MgCa5Te6 (space group C2/m), Li(Mg) | DD-RSH-CAM | transition level above valence band (0/-1) 0.04 eV | transition level below conduction band (0/-1) 2.74 eV
AlGaSb2 (space group I-42d), Mg(Ga) | r²SCAN+rVV10 with HSE06 band edges | transition level above valence band (0/-1) 0.02 eV | transition level below conduction band (0/-1) 1.39 eV
silver metasilicate (space group P2_12_12_1), H(i) | r²SCAN with HSE06 band edges | transition level above valence band (+1/0) 1.93 eV | transition level below conduction band (+1/0) 0.09 eV
Li2HPO3·H2O (space group P2_1/c), F(O), site 4e at 0.26 0.14 0.25 | r²SCAN+rVV10 with HSE06 band edges | transition level above valence band (+1/-1) 3.81 eV | transition level below conduction band (+1/-1) 4.10 eV
wurtzite beryllium monoxide, S(O) | r²SCAN with HSE06 band edges (remark: further charges may be stable) | transition level above valence band (+3/+2) 0.62 eV | transition level below conduction band (+3/+2) 8.95 eV | transition level above valence band (+2/+1) 1.38 eV | transition level below conduction band (+2/+1) 8.19 eV | transition level above valence band (+1/0) 1.79 eV | transition level below conduction band (+1/0) 7.79 eV
CuYCaTeSe2 (space group Cmcm), Li(Ca) | r²SCAN+rVV10 with HSE06 band edges | transition level above valence band (0/-1) 0.03 eV | transition level below conduction band (0/-1) 1.44 eV
lithium tetrafluoroaurate (space group C2/c), F(i) | r²SCAN with HSE06 band edges | transition level above valence band (0/-1) 2.34 eV | transition level below conduction band (0/-1) 2.00 eV
monoclinic hafnium(IV) oxide, Mg(Hf)–Lu(Hf) center | PBE0 (remark: the host may rearrange around Lu_Hf–Mg_Hf(+1); the host may rearrange around Lu_Hf–Mg_Hf(0)) | transition level above valence band (+1/0) 0.73 eV